Calculated properties

| Crystal | Case | Functional | Remark | Fermi-referenced Mo 3d5/2 XPS binding energy calibrated to a single measured peak [eV] | Mo 3d5/2 binding energy shift relative to the substrate peak [eV] | Initial-state contribution to the Mo 3d5/2 core-level shift relative to the substrate peak [eV] | Final-state contribution to the Mo 3d5/2 core-level shift relative to the substrate peak [eV] |
|---|---|---|---|---|---|---|---|
| bare Mo(110) | surface Mo atom (bonded to 10 Mo, and to F of the adsorbate; level with the adsorbate-free surface's top heavy atom; one of 7 alike) beside the adsorbed product of the step WF4* → WF3* + F* (earlier: WF6 dissociates at its bond to F, then the fragment gives F to the face), coverage 0.89 per nm² | r2SCAN ΔSCF on r2SCAN+rVV10 geometries | its lab check passed, but had no case like this; the product may have lower forms | 227.81 | -0.08 | 0.08 | -0.16 |